Computed values

Compound; Symmetry; Case; Functional; Remark; Result
ordered In0.25Al0.75As; P-43m; Zr substituting for Al, an ordered alloy; r²SCAN; -; "unpaired electrons (charge +1) 0.0; unpaired electrons (charge 0) 1"
α-Ga2O3; -; Ir substituting for Ga; r²SCAN; the spin is unsure; "unpaired electrons (charge +3) 3; unpaired electrons (charge +2) 2; unpaired electrons (charge +1) 1; unpaired electrons (charge 0) 0.0; local moment on the Ir atom (charge +3, in its PAW sphere) 1.48 μB; local moment on the Ir atom (charge +2, in its PAW sphere) 1.16 μB"